DFT results

| compound | symmetry | system | theory | remark | result | lab value |
|---|---|---|---|---|---|---|
| MoNbZr2C4 | C2/m, no. 12 | V_C^0 center (next to 2 Mo, 1 Nb and 3 Zr), 32-atom supercell | DFT (PBE) | - | DOS near EF (about ±0.4 eV) 0.352 states/eV per atom | - |
| Al2GaP3 | P3m1 | neutral Ga-on-P antisite (next to 1 Al and 3 Ga), 24-atom cell | DFT (PBE) | - | average displacement of first-nearest-neighbor atoms away from the defect site 0.101 Å; largest displacement of a host atom 0.191 Å | - |
| LiCl | P63mc | (11-20) surface, 7.9 Å film | vdW-DF-cx | - | ionization potential 7.49 eV | - |
| VO2(R) | - | - | DFT (PBEsol) | - | DOS near EF (about ±0.2 eV) 0.502 states/eV per atom; spin polarisation in the vicinity of the Fermi level 83.29 %; maximum spin magnetic moment on a single atom 0.801 μ_B | - |
| BiAs | R3m, no. 160 | V_As^0 center, supercell size: 32 atoms, chemical potential limit: As-rich | DFT (PBEsol) | - | defect formation energy 1.21 eV | - |
| Ti2NbHfSr2Ba2O12 | P-4m2, no. 115 | - | DFT (PBEsol) | - | ΔHf -3.20 eV/atom | - |
| In4PN3 | P-43m, no. 215 | - | PET-OMAD-S (machine-learned potential) | - | highest phonon frequency at q = 0 for the cell used in the calculation 488.4 1/cm; InP–InN mixing energy (F-43m endmembers as reference) 115.5 meV per atom | - |
| Pb4S2SeTe | P2/m | neutral Pb vacancy (next to 3 S, 1 Se and 2 Te), 32-atom cell | DFT (PBE) | - | average displacement of first-nearest-neighbor atoms away from the defect site 0.027 Å; largest displacement of a host atom 0.184 Å | - |
| AlSb (100) | Cmcm, no. 63 | film 5.5 angstroms in thickness | DFT-LDA | - | workfunction 4.97 eV | AlSb (zincblende, F-43m): work function 4.86 eV |
| ordered In0.5Al0.5As0.5Sb0.5 (11-20) | P3m1, no. 156 | film 6.5 angstroms in thickness | PET-MAD-S 1.6 (machine-learned potential) | - | surface formation energy 0.57 J m-2 | - |
| Mg3Zn4O7 | R3m | neutral Zn vacancy (site 1 of 4), 42-atom cell, from the pure elements | MACE-MPA-0 (machine-learned potential) | - | defect formation energy 4.65 eV | - |
| ordered BiSbSe0.5TeS1.5 | - | 2D slab | PBEsol+D3 | doubtful | electron affinity χ 4.81 eV | - |